DFT results

| compound | space group | case | functional | remark | distance from the Br atom to its nearest neighbour, Mo (charge +1) [Å] | displacement of the Br atom from the lattice site (charge +1) [Å] | distance from the Br atom to its nearest neighbour, Mo (charge -1) [Å] | displacement of the Br atom from the lattice site (charge -1) [Å] | distance from the Br atom to its nearest neighbour, Mo (charge -3) [Å] | displacement of the Br atom from the lattice site (charge -3) [Å] |
|---|---|---|---|---|---|---|---|---|---|---|
| beta-MoSi2 | P6_222 | substitutional Br impurity at the Si site | DD-RSH-CAM | this charge state isn't settled | 2.48 | 0.17 | 2.49 | 0.18 | 2.60 | 0.13 |